Computed values

compound	case	functional	Hirshfeld charge on the Sc atom [e]	Hirshfeld charge on the amido ligand [e]	Hirshfeld charge on each ethoxo ligand [e]	Hirshfeld spin population on the Sc atom	Hirshfeld spin population on the amido ligand	Hirshfeld spin population on each ethoxo ligand
gaseous Sc(NH2)(OEt)2⁻	doublet, anion of: amidodiethoxoscandium	ωB97X-D3(BJ)	0.14	-0.35	-0.39	0.90	0.03	0.03